Crystal & Case & Functional & Remark & Result \\
\hline
In diffusion within the Σ5 symmetric tilt grain boundary with (310) boundary plane and [001] tilt axis in fcc Cu & - & RPBE & the same calculation in r2SCAN missed its lab check & Q ∥ [001] (incl. any defect formation) 1.37 eV; Q ∥ [1$\bar{3}$0] (incl. any defect formation) 1.46 eV; minimum activation energy over directions, referenced to bulk diffusion -0.10 eV; lowest grain-boundary diffusion activation energy relative to bulk, including the segregation energy -0.98 eV \\
Si(111), with one H on each top Si atom, after replacing 0.9 H per nm² by F & 1.15 nm² cell & rev-vdW-DF2//r2SCAN+rVV10 & r2SCAN+rVV10 missed its lab check on level shifts & surface-modification-induced change in vacuum level relative to the electrostatic potential at the slab center 0.20 eV \\
dissociative electron attachment to gas-phase Mo(PF$_3$)$_4$ producing Mo(PF$_3$)$_3$⁻ and PF$_3$ & - & PBE0-D3(BJ)//ωB97X-D3(BJ) & not checked against measurements & thermochemical threshold at 0 K -0.15 eV \\
the gas-phase protolysis SiCl(CH3)3 + HCOOH → SiCl(CH3)2(OCHO) + CH4 & - & transition-state theory with Eckart tunneling on ωB97M-V//ωB97X-D3(BJ) & this method missed its lab check on rates & common logarithm of the limiting high-pressure reaction probability per collision at 100 °C -26.8; common logarithm of the limiting high-pressure reaction probability per collision at 200 °C -22.4; common logarithm of the limiting high-pressure reaction probability per collision at 300 °C -19.6; common logarithm of the limiting high-pressure reaction probability per collision at 400 °C -17.5 \\